DFT results

LaSb2FeO6 in R3, No. 146 / PBEsol / cell parameter a: 5.955 angstrom / lattice parameter c: 14.25 angstrom